Calculations on AlB2N3 in I-4m2 (+1% biaxial strain in the (100) plane, other dimensions held) with GLLB-SC yield an effective mass of electrons of 0.46 mₑ.